Computed values

## Ru [P63/mmc], Ta on Ru's site at the coherent twin boundary on (10-11)
RPBE on r²SCAN geometries results
remark: not checked against measurements; the reference site may not be converged
segregation energy (on the tighter site in the fault plane, negative if bound): 0.193 eV
segregation energy (on the lowest site near the fault, negative if bound): -0.344 eV

## SiC (silicon carbide) [F-43m, #216], substitutional Sc on the Si site at the (111) extrinsic stacking fault, defect charge of -1
r²SCAN results
remark: not checked against measurements
segregation energy (on the site nearest the fault plane, negative if bound, from the side of the polar fault on which the guest's energy is lower): -0.164 eV

## Cu [Fm-3m], Sc on Cu's site at the coherent twin boundary on (111)
r²SCAN results
remark: not checked against measurements
segregation energy (on the site nearest the fault plane, negative if bound): -0.013 eV
segregation energy (on the lowest site near the fault, negative if bound): -0.021 eV